Calculated properties

At the a calculation of effective masses (r2SCAN on HSE06's structure, without spin-orbit coupling) level, VTa$_{9}$O$_{25}$ in I-4, No. 82 shows a distance from the electrons' edge to the other spin's of 0.00 eV, an electrons' distance to the next band at their edge of 0.17 eV, a holes' least distance to the next band, among the states near their edge of 0.00 eV, a hole mass in the lightest direction of 4.89 mₑ, a hole mass in the heaviest direction of 6.10 mₑ and a distance from the holes' edge to the other spin's of 0.00 eV.